Calculated properties

* Pb2MgTeO6 (Fm-3m), (110) surface, ending in 2 O over Pb2MgTeO2, from the bulk band edges: r²SCAN ionization energy 6.52 eV
* S4 Sn1 Sr2 (Ama2), Sr antisite on the Sn site (SrSn): HSE transition level above valence band (+3/+2) 0.41 eV, transition level below conduction band (+3/+2) 3.20 eV, transition level above valence band (+2/0) 1.25 eV, transition level below conduction band (+2/0) 2.36 eV, transition level above valence band (0/-2) 1.64 eV, transition level below conduction band (0/-2) 1.96 eV
* 6H-BaRuO3 (P63/mmc), (10-10) surface, ending in half a plane of Ba2Ru2 over O: r²SCAN work function 3.29 eV
* monoclinic LaTaO₄, Ta antisite on the La site (TaLa): r2SCAN with HSE06 band edges (remark: further charges may be stable) transition level above valence band (+2/+1) 4.29 eV, transition level below conduction band (+2/+1) 0.73 eV